gas-phase reaction MoCl4(OiPr) → MoCl3(OiPr) + Cl
functional: ωB97M-V//PBE0-D3(BJ)
reaction enthalpy for bond cleavage at 298 K: 224.5 kJ mol⁻¹
free energy change ΔG for the reaction at 298 K, 1 bar: 182 kJ mol⁻¹
free energy change ΔG for the reaction at 500 K, 1 bar: 154 kJ mol⁻¹
free energy change ΔG for the reaction at 700 K, 1 bar: 126 kJ mol⁻¹

gas-phase reaction Ru(acac)2(cod) → Ru(acac)(cod) + acac, acac: acetylacetonato, cod: 1,5-cyclooctadiene
functional: ωB97M(2)//PBE0-D3(BJ)
remark: not checked against measurements
reaction enthalpy for bond cleavage at 298 K: 315.3 kJ mol⁻¹

the gas-phase reaction Ru(PhEt)(tBu-dad) → Ru(PhEt) + tBu-dad, PhEt: ethylbenzene, tBu-dad: 1,4-di-tert-butyl-1,4-diazabutadiene
functional: ωB97M-V//PBE0-D3(BJ)
remark: not checked against measurements; the functionals disagree widely
reaction enthalpy for bond cleavage at 298 K: 311.8 kJ mol⁻¹
free energy change ΔG for the reaction at 298 K, 1 bar: 239 kJ mol⁻¹
free energy change ΔG for the reaction at 500 K, 1 bar: 190 kJ mol⁻¹
free energy change ΔG for the reaction at 700 K, 1 bar: 143 kJ mol⁻¹

the gas-phase reaction ZnHMe → ZnMe + H
functional: CCSD(T)//PBE0-D3(BJ)
reaction enthalpy for bond cleavage at 298 K: 341.0 kJ mol⁻¹

the gas-phase reaction LaCp3(PMe3) → LaCp3 + PMe3
functional: PBE0-D3(BJ)
remark: not checked against measurements
reaction enthalpy for bond cleavage at 298 K: 90.7 kJ mol⁻¹
ΔS_rxn at 298 K and 1 bar: 169 J/(mol K)

the gas-phase reaction BiH2(NMe2) → BiH2 + NMe2
functional: ωB97M-V//PBE0-D3(BJ)
remark: not checked against measurements
reaction enthalpy for bond cleavage at 298 K: 160.0 kJ mol⁻¹
free energy change ΔG for the reaction at 298 K, 1 bar: 110 kJ mol⁻¹
free energy change ΔG for the reaction at 500 K, 1 bar: 77 kJ mol⁻¹
free energy change ΔG for the reaction at 700 K, 1 bar: 44 kJ mol⁻¹

gas-phase reaction SnMe3 → SnMe2 + Me
functional: r2SCAN-D4//PBE0-D3(BJ)
reaction enthalpy for bond cleavage at 298 K: 162.2 kJ mol⁻¹

the gas-phase reaction NbCl5(C2H4) → NbCl5 + C2H4
functional: PBE0-D3(BJ)
remark: not checked against measurements
reaction enthalpy for bond cleavage at 298 K: 24.7 kJ mol⁻¹
ΔS_rxn at 298 K and 1 bar: 143 J/(mol K)

gas-phase reaction HfH2 → HfH + H
functional: CCSD(T)//PBE0-D3(BJ)
remark: not checked against measurements; spin-orbit coupling is treated only roughly
reaction enthalpy for bond cleavage at 298 K: 296.3 kJ mol⁻¹

gas-phase reaction WF5Cl → WF4Cl + F
functional: PBE0-D3(BJ)
reaction enthalpy for bond cleavage at 298 K: 442.9 kJ mol⁻¹
ΔS_rxn at 298 K and 1 bar: 156 J/(mol K)

gas-phase reaction Hf(SiH3)(NMe2)3 → Hf(SiH3)(NMe2)2 + NMe2
functional: ωB97M(2)//PBE0-D3(BJ)
remark: not checked against measurements
reaction enthalpy for bond cleavage at 298 K: 433.8 kJ mol⁻¹

gas-phase reaction GeCl3(NH2) → GeCl3 + NH2
functional: CCSD(T)//PBE0-D3(BJ)
remark: not checked against measurements
reaction enthalpy for bond cleavage at 298 K: 357.2 kJ mol⁻¹

the gas-phase reaction ZrCl3(Me-amd) → ZrCl2(Me-amd) + Cl, Me-amd: N,N'-dimethylacetamidinato
functional: PBE0-D3(BJ)
remark: not checked against measurements
reaction enthalpy for bond cleavage at 298 K: 455.8 kJ mol⁻¹
ΔS_rxn at 298 K and 1 bar: 122 J/(mol K)

gas-phase reaction Zn(SiCl3)Cl → ZnCl + SiCl3
functional: PBE0-D3(BJ)
reaction enthalpy for bond cleavage at 298 K: 283.7 kJ mol⁻¹
ΔS_rxn at 298 K and 1 bar: 164 J/(mol K)

the gas-phase reaction Sb(iBu)Cl2 → SbCl2 + iBu
functional: PBE0-D3(BJ)
reaction enthalpy for bond cleavage at 298 K: 233.6 kJ mol⁻¹
ΔS_rxn at 298 K and 1 bar: 188 J/(mol K)

gas-phase reaction RhCp(chd) → Rh(chd) + Cp, chd: 1,3-cyclohexadiene
functional: ωB97M(2)//PBE0-D3(BJ)
remark: not checked against measurements; far from the other functionals; a structure keeps a stray imaginary mode
reaction enthalpy for bond cleavage at 298 K: 490.4 kJ mol⁻¹